Computed values

HSE06 predicts that the (010) surface of Au8CuGe2 (C2/m) (5.3 Å film) (remark: doubtful: it includes the strain energy of another functional's geometry) has a specific surface energy of 0.73 J/m2.
MS0 gives a (100)-oriented Si2C surface (I-4m2, No. 119) (t_film = 9.7 Å) (remark: doubtful: it includes the strain energy of another functional's geometry) a specific surface energy of 1.60 J/m2.
HSE06 gives a (0001)-oriented NbNi3 surface (R-3m, No. 166) (t_film = 12.8 Å) (remark: doubtful: it includes the strain energy of another functional's geometry) a specific surface energy of 2.29 J/m2.
MACE-MPA-0 (machine-learned potential) predicts that a (001)-oriented LaIrAl2 surface (Cmcm, No. 63) (t_film = 14.6 Å) has a specific surface energy of 1.24 J/m2.
LDA predicts that a (100)-oriented TiV5 surface (Cmmm, No. 65) (t_film = 8.6 Å) (remark: doubtful: it includes the strain energy of another functional's geometry) has a specific surface energy of 2.64 J/m2.
r²SCAN predicts that a (110)-oriented TiNb2V surface (F-43m, No. 216) (t_film = 4.5 Å) has a specific surface energy of 1.97 J/m2.
rMS-RPBEl gives a (11-20)-oriented AuInBi surface (P6_3mc, No. 186) (t_film = 4.5 Å) (remark: doubtful: it includes the strain energy of another functional's geometry) a specific surface energy of 0.47 J/m2.
PBEsol gives a (100)-oriented Ba2GaAsP surface (Pmmn, No. 59) (t_film = 6.4 Å) a specific surface energy of 0.52 J/m2.
PBEsol gives the (001) surface of Mo2VO6 (P42/mnm) (4.2 Å film) (remark: doubtful) a specific surface energy of 1.85 J/m2.
r2SCAN+D3(BJ) gives a (100)-oriented MgCd2O3 surface (Cmc2_1, No. 36) (t_film = 5.3 Å) a specific surface energy of 1.21 J/m2.
PBEsol gives a (100)-oriented YIr2GaSi surface (P4/nmm, No. 129) (t_film = 4.1 Å) a specific surface energy of 1.76 J/m2.
AM05 predicts that a (100)-oriented ZrAuAl2 surface (Cmcm, No. 63) (t_film = 10.2 Å) (remark: doubtful: it includes the strain energy of another functional's geometry) has a specific surface energy of 1.89 J/m2.
PBEsol gives a (110)-oriented Nb4W3Mo4 surface (C2/m, No. 12) (t_film = 13.3 Å) a specific surface energy of 3.19 J/m2.
LDA predicts that a (010)-oriented TiCo6Al5 surface (Cmmm, No. 65) (t_film = 18.1 Å) (remark: doubtful: it includes the strain energy of another functional's geometry) has a specific surface energy of 2.33 J/m2.
HSE06 predicts that a (010)-oriented FeRhS4 surface (P2_1/c, No. 14) (t_film = 8.2 Å) (remark: doubtful: it includes the strain energy of another functional's geometry) has a specific surface energy of 0.48 J/m2.
r²SCAN gives a (010)-oriented V4NiGa surface (Cmmm, No. 65) (t_film = 12.4 Å) a specific surface energy of 3.51 J/m2.
HSE06 predicts that the (010) surface of NbVC (C2/m) (9.0 Å film) (remark: doubtful: it includes the strain energy of another functional's geometry) has a specific surface energy of 3.17 J/m2.
AM05 predicts that a (311)-oriented L12 FePd3 surface (t_film = 3.5 Å) (remark: doubtful: it includes the strain energy of another functional's geometry) has a specific surface energy of 2.11 J/m2.
PET-OMat-S (machine-learned potential) predicts that a (110)-oriented PtAgCu2 surface (P4/mmm, No. 123) (t_film = 7.9 Å) has a specific surface energy of 1.42 J/m2.
SevenNet-l3i5 (machine-learned potential) gives a (010)-oriented Ru3Pt2Ni surface (Cm, No. 8) (t_film = 4.1 Å) a specific surface energy of 2.28 J/m2.
PBEsol predicts that a (11-20)-oriented Mn4ZnGaC2 surface (P-6m2, No. 187) (t_film = 7.1 Å) has a specific surface energy of 2.34 J/m2.
rev-vdW-DF2 predicts that a (110)-oriented Mg3ZnAl surface (C2/m, No. 12) (t_film = 8.3 Å) (remark: doubtful: it includes the strain energy of another functional's geometry) has a specific surface energy of 0.81 J/m2.
HSE06 predicts that a (110)-oriented Rh3Pd surface (P4/mmm, No. 123) (t_film = 5.7 Å) (remark: doubtful: it includes the strain energy of another functional's geometry) has a specific surface energy of 2.24 J/m2.
SevenNet-0 (machine-learned potential) gives a (010)-oriented Ag2GeTe3 surface (Cc, No. 9) (t_film = 6.7 Å) a specific surface energy of 0.21 J/m2.
rVV10 predicts that a (100)-oriented PdPtGe surface (I-4m2, No. 119) (t_film = 6.0 Å) (remark: doubtful: it includes the strain energy of another functional's geometry) has a specific surface energy of 1.28 J/m2.
r²SCAN gives the (001) surface of MgLa2 (Cmcm) (11.4 Å film) (remark: doubtful: the cells may differ in a second way, such as a distortion that only some of them made, so their differences needn't come from the stated change) a specific surface energy of 0.79 J/m2.
PET-OMat-S (machine-learned potential) predicts that a (110)-oriented Mn5FeCo4 surface (P4/mmm, No. 123) (t_film = 7.9 Å) has a specific surface energy of 2.36 J/m2.
PBEsol predicts that a (100)-oriented U2Ni2In surface (P4/mbm, No. 127) (t_film = 3.7 Å) has a specific surface energy of 1.73 J/m2.
PET-OMat-S (machine-learned potential) predicts that the (110) surface of HfRuSb (F-43m) (17.7 Å film) has a specific surface energy of 1.26 J/m2.
r²SCAN gives a (10-11)-oriented Pt4Cu surface (R-3m, No. 166) (t_film = 9.4 Å) a specific surface energy of 1.99 J/m2.
MACE-MPA-0 (machine-learned potential) gives a (11-20)-oriented Ir2PdNi surface (R-3m, No. 166) (t_film = 5.4 Å) a specific surface energy of 2.31 J/m2.
PBEsol predicts that a (010)-oriented CsVO3 surface (Pbcm, No. 57) (t_film = 18.2 Å) has a specific surface energy of 0.16 J/m2.